Calculated properties

Calculations on orthorhombic platinum monogermanide (biaxially strained by -1.5% in the (100) plane) with PBEsol (remark: without LO-TO splitting) yield a highest Γ-point phonon frequency of 255 cm⁻¹.
With rVV10, we obtain for CdGe2As2 in R-3m (remark: without LO-TO splitting) a highest Γ-point phonon frequency of 192 cm⁻¹.
With LDA, we obtain for SnSe in Fmm2 (remark: doubtful; without LO-TO splitting) a highest Γ-point phonon frequency of 157 cm⁻¹.
Calculations on dibarium germanate (Ba2GeO4) in I4/mmm with r2SCAN (remark: without LO-TO splitting) yield a highest Γ-point phonon frequency of 536 cm⁻¹.
With HSE06, we obtain for Heusler HfPd2Sn (remark: without LO-TO splitting) a highest Γ-point phonon frequency of 145 cm⁻¹.
Calculations on CsMgAs in P4/nmm with PBEsol (remark: without LO-TO splitting) yield a highest Γ-point phonon frequency of 283 cm⁻¹.
With SevenNet-0 (machine-learned potential), we obtain for YZr2N3 in I4/mmm (biaxially strained by +1% in the (001) plane) (remark: without LO-TO splitting) a highest Γ-point phonon frequency of 473 cm⁻¹.
Calculations on MgY2Rh2 in Immm with r2SCAN (remark: without LO-TO splitting) yield a highest Γ-point phonon frequency of 314 cm⁻¹.
With PBEsol, we obtain for Lu2O2Te in P-3m1 (-1% biaxial strain in the (10-10) plane) (remark: without LO-TO splitting) a highest Γ-point phonon frequency of 473 cm⁻¹.
Calculations on NiV in Pm-3m (at the lattice parameters of MoV) with vdW-DF2 (remark: without LO-TO splitting) yield a highest Γ-point phonon frequency of 101 cm⁻¹.
Calculations on MgYAu2Zn2 in P-3m1 with HSE06 (remark: without LO-TO splitting) yield a highest Γ-point phonon frequency of 235 cm⁻¹.
Calculations on Hg4ZnSe2Te3 in R3m with PBEsol (remark: without LO-TO splitting) yield a highest Γ-point phonon frequency of 175 cm⁻¹.